Computed values

## Ni3Si (Pm-3m), interstitial F, under 1 bar each of HF and H2, if no compound forms
r2SCAN+rVV10 on rescaled r2SCAN geometries results
remark: not checked against measurements
log10 of the solubility in F atoms per host atom (100 °C): -65.2
log10 of the solubility in F atoms per host atom (400 °C): -38.2
log10 of the solubility in F atoms per host atom (800 °C): -25.6

## WN (Pm-3m), interstitial F, F takes a site of N and pushes that atom out, under 1 bar of F2, if no compound forms
r2SCAN+rVV10 on rescaled r2SCAN geometries results
remark: not checked against measurements; the lowest interstitial has a host atom off its site, which may take a high barrier to reach; in the undisturbed crystal it would dissolve less, bind to vacancies much more strongly and perhaps move faster; beyond the dilute limit, so only a formal value
log10 of the solubility in F atoms per host atom (100 °C): 12.6
log10 of the solubility in F atoms per host atom (400 °C): 5.2
log10 of the solubility in F atoms per host atom (800 °C): 1.9

## Al1 Ni3 (#221), interstitial fluorine atom, under 1 bar each of HF and H2, if no compound forms
r2SCAN+rVV10 on rescaled r2SCAN geometries results
remark: not checked against measurements; run without spin, though r2SCAN would give the crystal moments
log10 of the solubility in F atoms per host atom (100 °C): -52.0
log10 of the solubility in F atoms per host atom (400 °C): -30.9
log10 of the solubility in F atoms per host atom (800 °C): -21.0

## Ir (#225), F bound to a monovacancy, vacancies in equilibrium, under 1 bar of F2, if no compound forms
r²SCAN results
remark: not checked against measurements
log10 of the solubility in F atoms per host atom (100 °C): -26.4
log10 of the solubility in F atoms per host atom (400 °C): -15.9
log10 of the solubility in F atoms per host atom (800 °C): -10.9

## Al1 Mo3 (#223), interstitial fluorine atom, under 1 bar of F2, if no compound forms
r2SCAN+rVV10 on rescaled r2SCAN geometries results
remark: not checked against measurements
log10 of the solubility in F atoms per host atom (100 °C): -18.4
log10 of the solubility in F atoms per host atom (400 °C): -12.0
log10 of the solubility in F atoms per host atom (800 °C): -8.9

## Al1 Ir1 (#221), interstitial fluorine atom, under 1 bar of F2, if no compound forms
PBEsol on rescaled r2SCAN geometries results
remark: not checked against measurements; the real crystal is probably full of vacancies, unlike this ideal one
log10 of the solubility in F atoms per host atom (100 °C): -30.8
log10 of the solubility in F atoms per host atom (400 °C): -18.7
log10 of the solubility in F atoms per host atom (800 °C): -13.1

## Ni (#225), interstitial fluorine atom, ferromagnetic, under 1 bar of F2, if no compound forms
r2SCAN on rescaled RPBE geometries results
remark: not checked against measurements; this functional tends to overestimate metals' moments
log10 of the solubility in F atoms per host atom (100 °C): -19.6
log10 of the solubility in F atoms per host atom (400 °C): -12.8
log10 of the solubility in F atoms per host atom (800 °C): -9.6

## Cu (#225), interstitial fluorine atom, under 1 bar of F2, if no compound forms
r²SCAN results
remark: not checked against measurements
log10 of the solubility in F atoms per host atom (100 °C): -6.8
log10 of the solubility in F atoms per host atom (400 °C): -5.5
log10 of the solubility in F atoms per host atom (800 °C): -4.8